{"compound": "trigonal ScCuSe2", "space_group": "P3m1", "method": "r²SCAN", "min. optical phonon freq. at Γ (imag. as negative) [cm-1]": 80.04}